rhombohedral Ga4 La3(14-50) (R-3) / r2SCAN / γ_surf 0.8 J m-2
orthorhombic Cu4 Se1 Te3(001) (Pmm2) / r2SCAN / γ_surf 0.1 J m-2